DFT results

orthorhombic C4H12Cl4N2Pt in #64; r2SCAN + spin-orbit coupling; valence-band spin splitting Δv: 0.00 meV; linear spin-splitting coefficient for holes: 0.00 eV Å; magnitude of the conduction-band spin splitting: 0.00 meV; spin-splitting coefficient α for conduction electrons: 0.00 eV Å
monoclinic IrInH6 in #5; r2SCAN + spin-orbit coupling; valence-band spin splitting Δv: 0.00 meV; linear spin-splitting coefficient for holes: 0.10 eV Å; magnitude of the conduction-band spin splitting: 51 meV
Tl5Br2F3 in C2/m; r2SCAN + spin-orbit coupling; valence-band spin splitting Δv: 0.00 meV; linear spin-splitting coefficient for holes: 0.00 eV Å; magnitude of the conduction-band spin splitting: 0.00 meV; spin-splitting coefficient α for conduction electrons: 0.00 eV Å
monoclinic C6H24I2N4O2 in #14; r2SCAN + spin-orbit coupling; valence-band spin splitting Δv: 0.00 meV; linear spin-splitting coefficient for holes: 0.00 eV Å; magnitude of the conduction-band spin splitting: 0.00 meV; spin-splitting coefficient α for conduction electrons: 0.00 eV Å
monoclinic C16H16 in #14; r2SCAN + spin-orbit coupling; valence-band spin splitting Δv: 0.00 meV; linear spin-splitting coefficient for holes: 0.00 eV Å; magnitude of the conduction-band spin splitting: 0.00 meV; spin-splitting coefficient α for conduction electrons: 0.00 eV Å
ZnH2Se2O8 in P21/c; r2SCAN + spin-orbit coupling; valence-band spin splitting Δv: 0.00 meV; linear spin-splitting coefficient for holes: 0.00 eV Å; magnitude of the conduction-band spin splitting: 0.00 meV; spin-splitting coefficient α for conduction electrons: 0.00 eV Å
rhombohedral IrTe2Cl in #160; r2SCAN + spin-orbit coupling; valence-band spin splitting Δv: 0.00 meV; magnitude of the conduction-band spin splitting: 210 meV
trigonal PbTiTeO6 in #163; r2SCAN + spin-orbit coupling; valence-band spin splitting Δv: 0.00 meV; linear spin-splitting coefficient for holes: 0.00 eV Å; magnitude of the conduction-band spin splitting: 0.00 meV; spin-splitting coefficient α for conduction electrons: 0.00 eV Å
triclinic C2H16N4O18P2U2 in #2; r2SCAN + spin-orbit coupling; valence-band spin splitting Δv: 0.00 meV; linear spin-splitting coefficient for holes: 0.00 eV Å; magnitude of the conduction-band spin splitting: 0.00 meV; spin-splitting coefficient α for conduction electrons: 0.00 eV Å
monoclinic Cs2SeS4 in #12; r2SCAN + spin-orbit coupling; valence-band spin splitting Δv: 0.00 meV; linear spin-splitting coefficient for holes: 0.00 eV Å; magnitude of the conduction-band spin splitting: 0.00 meV; spin-splitting coefficient α for conduction electrons: 0.00 eV Å
KAgHfSe2S in P21/m; r2SCAN + spin-orbit coupling; valence-band spin splitting Δv: 0.00 meV; linear spin-splitting coefficient for holes: 0.00 eV Å; magnitude of the conduction-band spin splitting: 0.00 meV; spin-splitting coefficient α for conduction electrons: 0.00 eV Å
hexagonal K5AuP2 in #194; r2SCAN + spin-orbit coupling; valence-band spin splitting Δv: 0.00 meV; linear spin-splitting coefficient for holes: 0.00 eV Å; magnitude of the conduction-band spin splitting: 0.00 meV; spin-splitting coefficient α for conduction electrons: 0.00 eV Å
BaTiO3 in C2/c; r2SCAN + spin-orbit coupling; valence-band spin splitting Δv: 0.00 meV; linear spin-splitting coefficient for holes: 0.00 eV Å; magnitude of the conduction-band spin splitting: 0.00 meV; spin-splitting coefficient α for conduction electrons: 0.00 eV Å
tetragonal Cs2NbOF5 in #107; r2SCAN + spin-orbit coupling; valence-band spin splitting Δv: 4 meV; magnitude of the conduction-band spin splitting: 0.00 meV
RbMo2O2F9 in P2/c; r2SCAN + spin-orbit coupling; valence-band spin splitting Δv: 0.00 meV; linear spin-splitting coefficient for holes: 0.00 eV Å; magnitude of the conduction-band spin splitting: 0.00 meV; spin-splitting coefficient α for conduction electrons: 0.00 eV Å
NaLi2AsO4 in Pmn21; r2SCAN + spin-orbit coupling; valence-band spin splitting Δv: 0.00 meV; magnitude of the conduction-band spin splitting: 0.00 meV
RaPb4S5 in Immm; r2SCAN + spin-orbit coupling; valence-band spin splitting Δv: 0.00 meV; linear spin-splitting coefficient for holes: 0.00 eV Å; magnitude of the conduction-band spin splitting: 0.00 meV; spin-splitting coefficient α for conduction electrons: 0.00 eV Å
monoclinic TlAgHfS3 in #11; r2SCAN + spin-orbit coupling; valence-band spin splitting Δv: 0.00 meV; linear spin-splitting coefficient for holes: 0.00 eV Å; magnitude of the conduction-band spin splitting: 0.00 meV; spin-splitting coefficient α for conduction electrons: 0.00 eV Å
AgTaTeO6 in P-31c; r2SCAN + spin-orbit coupling; valence-band spin splitting Δv: 0.00 meV; linear spin-splitting coefficient for holes: 0.00 eV Å; magnitude of the conduction-band spin splitting: 0.00 meV; spin-splitting coefficient α for conduction electrons: 0.00 eV Å
orthorhombic CaPtP2O7 in #74; r2SCAN + spin-orbit coupling; valence-band spin splitting Δv: 0.00 meV; linear spin-splitting coefficient for holes: 0.00 eV Å; magnitude of the conduction-band spin splitting: 0.00 meV; spin-splitting coefficient α for conduction electrons: 0.00 eV Å
monoclinic Tl3La2BiSe6 in #12; r2SCAN + spin-orbit coupling; valence-band spin splitting Δv: 0.00 meV; linear spin-splitting coefficient for holes: 0.00 eV Å; magnitude of the conduction-band spin splitting: 0.00 meV; spin-splitting coefficient α for conduction electrons: 0.00 eV Å
triclinic AuInSe2 in #2; r2SCAN + spin-orbit coupling; valence-band spin splitting Δv: 0.00 meV; linear spin-splitting coefficient for holes: 0.00 eV Å; magnitude of the conduction-band spin splitting: 0.00 meV; spin-splitting coefficient α for conduction electrons: 0.00 eV Å
orthorhombic RbNa2GaO3 in #63; r2SCAN + spin-orbit coupling; valence-band spin splitting Δv: 0.00 meV; linear spin-splitting coefficient for holes: 0.00 eV Å; magnitude of the conduction-band spin splitting: 0.00 meV; spin-splitting coefficient α for conduction electrons: 0.00 eV Å
hexagonal Al2(SeO3)3·6H2O in #190; r2SCAN + spin-orbit coupling; valence-band spin splitting Δv: 1 meV; magnitude of the conduction-band spin splitting: 0.00 meV
monoclinic YBi3Se6 in #11; r2SCAN + spin-orbit coupling; valence-band spin splitting Δv: 0.00 meV; linear spin-splitting coefficient for holes: 0.00 eV Å; magnitude of the conduction-band spin splitting: 0.00 meV; spin-splitting coefficient α for conduction electrons: 0.00 eV Å
trigonal Ac2O2S in #164; r2SCAN + spin-orbit coupling; valence-band spin splitting Δv: 0.00 meV; linear spin-splitting coefficient for holes: 0.00 eV Å; magnitude of the conduction-band spin splitting: 0.00 meV; spin-splitting coefficient α for conduction electrons: 0.00 eV Å
orthorhombic Ca11GaP9 in #45; r2SCAN + spin-orbit coupling; valence-band spin splitting Δv: 0.00 meV; magnitude of the conduction-band spin splitting: 1 meV
monoclinic MgB2S4O16 in #15; r2SCAN + spin-orbit coupling; valence-band spin splitting Δv: 0.00 meV; linear spin-splitting coefficient for holes: 0.00 eV Å; magnitude of the conduction-band spin splitting: 0.00 meV; spin-splitting coefficient α for conduction electrons: 0.00 eV Å
tetragonal Sn4GeTe5 in #79; r2SCAN + spin-orbit coupling; valence-band spin splitting Δv: 130 meV; linear spin-splitting coefficient for holes: 3.1 eV Å; magnitude of the conduction-band spin splitting: 320 meV; spin-splitting coefficient α for conduction electrons: 5.8 eV Å
monoclinic Cu2ZrSe2S in #12; r2SCAN + spin-orbit coupling; valence-band spin splitting Δv: 0.00 meV; linear spin-splitting coefficient for holes: 0.00 eV Å; magnitude of the conduction-band spin splitting: 0.00 meV; spin-splitting coefficient α for conduction electrons: 0.00 eV Å
orthorhombic Ag2AsOF5 in #44; r2SCAN + spin-orbit coupling; valence-band spin splitting Δv: 37 meV; magnitude of the conduction-band spin splitting: 0.00 meV
rhombohedral CaLa2GeO6 in #148; r2SCAN + spin-orbit coupling; valence-band spin splitting Δv: 0.00 meV; linear spin-splitting coefficient for holes: 0.00 eV Å; magnitude of the conduction-band spin splitting: 0.00 meV; spin-splitting coefficient α for conduction electrons: 0.00 eV Å